Calculations on ordered AuAl0.5Ga0.5Se2 (space group I-4) with rSCAN yield a median of the optical transition energies of 3.688 eV.
With PET-OMat-S+D3(BJ) (machine-learned potential), we obtain for NaCl (space group R3m) (+3% (11-20) biaxial strain) an average in-plane normal stress (+ tensile, − compressive) of 0.401 GPa.
Calculations on AgCu3Bi3 (space group I4mm) with GGA-PBEsol yield a formation energy of 0.19 eV atom⁻¹.
Calculations on ordered Cd2Ge0.5Si0.5O4 (space group P2/m) with GW (G0W0 from PBE) yield a calculated band gap Eg of 1.84 eV.